Calculated properties

When a (11-20)-oriented surface of rhombohedral sodium lutetium chloride Na3LuCl6 [R-3] (14.0 Å film) is calculated with BLYP+D3, the ionization energy is 6.65 eV.

When tetragonal SrRu2SiP [I4mm] is calculated with PET-MAD-S 1.6 (machine-learned potential), the bulk modulus is 70 GPa.

When a (010)-oriented surface of monoclinic InAl2P2As [Cm] (6.0 Å film) is calculated with GGA-PBEsol, the electron affinity is 4.98 eV.

When a silicon-for-indium substitution in tetragonal silver indium telluride (AgInTe2) [P-4m2] (1 in 8) is calculated with HSE, the computed widest gap near the Fermi level is 0.497 eV and the computed gap between filled and empty levels is 0.000 eV. Measurements on undoped AgInTe2 (I-42d) find a band gap of 0.95 eV (300 K, thermal gap).

We ran HISS on a (110)-oriented surface of tetragonal intermetallic IrCoPtAl [P4mm] (7.8 Å film) and found that its work function is 4.80 eV.

When delafossite copper aluminum oxide [R-3m] is calculated with sX-LDA, the computed widest gap near the Fermi level is 3.655 eV and the computed gap between filled and empty levels is 3.655 eV.

We ran HSE on a mercury-for-aluminum substitution (site 8 of 15) in orthorhombic intermetallic Co4Al13 [Pnnm] (1 in 78) and found that its substitution energy is 1.24 eV.

We ran evGW@r2SCAN on Pb substituting for Fe in KFeO2 [I-42d] (1 in 8) and found that its computed widest gap near the Fermi level is 2.256 eV and its computed gap between filled and empty levels is 2.256 eV.

We ran GGA-PBEsol on a (11-20)-oriented surface of trigonal ruthenium cobalt lead oxide RuCoPbO6 [P312] (5.0 Å film) and found that its surface energy is 0.75 J/m2.

We ran HSE on a neutral missing gallium atom (site 5 of 5) in rhombohedral gallium aluminum phosphide Ga5Al2P7 [R3m] (42-atom cell) and found that its computed widest gap near the Fermi level is 1.167 eV and its computed gap between filled and empty levels is 0.000 eV.

When monoclinic intermetallic TiAl7 [P2/m] is calculated with WC, the density of states within about 0.4 eV of the Fermi level is 0.481 states/eV per atom.

When ScAgZnAl [F-43m] is calculated with GGA-PBEsol (remark: without LO-TO splitting), the top optical phonon is 241 cm-1.